Calculated properties

Au3GeSb2 [I4/mmm]; DFT-r2SCAN; color coordinate L*: 92; a*: 1; CIELAB yellow-blue coordinate b*: 0.00; CIE 1976 a,b chroma: 1
Sc$_{3}$NbRh$_{4}$ [P4/mmm]; DFT-r2SCAN; color coordinate L*: 76; a*: 4; CIELAB yellow-blue coordinate b*: 14; CIE 1976 a,b chroma: 15
Ti$_{4}$O$_{3}$N [Pm$\bar{3}$m]; DFT-r2SCAN; color coordinate L*: 93; a*: -2; CIELAB yellow-blue coordinate b*: 3; CIE 1976 a,b chroma: 4
PuPd$_{2}$Si$_{2}$ [I4/mmm]; DFT-r2SCAN; color coordinate L*: 76; a*: -1; CIELAB yellow-blue coordinate b*: 9; CIE 1976 a,b chroma: 9
VSiP [C2/m]; DFT-r2SCAN; color coordinate L*: 78; a*: 2; CIELAB yellow-blue coordinate b*: -1; CIE 1976 a,b chroma: 3
Li$_{3}$Ba$_{2}$CdBi$_{4}$ [P$\bar{4}$m2]; r2SCAN+rVV10; color coordinate L*: 67; a*: 0.00; CIELAB yellow-blue coordinate b*: -10; CIE 1976 a,b chroma: 10
FeCo$_{2}$RhN [P4/mmm]; DFT-r2SCAN; color coordinate L*: 79; a*: -5; CIELAB yellow-blue coordinate b*: 1; CIE 1976 a,b chroma: 5
Zr$_{3}$Mo$_{4}$ [I4/mmm]; DFT-r2SCAN; color coordinate L*: 82; a*: 0.00; CIELAB yellow-blue coordinate b*: 2; CIE 1976 a,b chroma: 2